{"formula": "Ti₃VTe₈", "sg": "R-3m", "case": "nanosheet, number of layers: 2", "xc": "r²SCAN", "density of electronic states g(E) within roughly 0.2 eV on either side of the Fermi level [states/eV per atom]": 0.513, "spin polarisation near the Fermi level [%]": 54.17, "largest atomic spin magnetic moment [μB]": 1.843}